Computed values

When the reaction O-H* + Ru(tmm)(CO)3 → O-Ru(CO)3(tmm·H)* (Ru(tmm)(CO)3 = tricarbonyl(trimethylenemethane)ruthenium) at a full inhibitor layer of butyl(dimethylamino)dimethylsilane (bound by SiMe2(nBu)(NMe2) + H* → SiC6H15* + C2H7N; 0.7 per nm²) on methylated amorphous SiO<sub>2</sub> as a model for SiOCH, with 2.8 Si–CH<sub>3</sub> nm⁻² and 1.4 OH nm⁻² (in-plane cell area 1.45 nm², pressure of the gas 10 Pa) is calculated with transition-state theory on HSE06-D3(BJ)//r2SCAN+rVV10 (remark: not checked against measurements; a higher saddle may lie on the way; an unconfirmed saddle; one patch of a glass that a learned potential made; the product can fall back, so it assumes a further step that takes 1 s; the slab may have a lower form; with estimated vibrations), the log10 of the net rate per site in s⁻¹ at 150 °C, for this reaction in the absence of competing ones is -16.6, the log10 of the net rate per site in s⁻¹ at 250 °C, for this reaction in the absence of competing ones is -16.1 and the log10 of the net rate per site in s⁻¹ at 350 °C, for this reaction in the absence of competing ones is -15.7.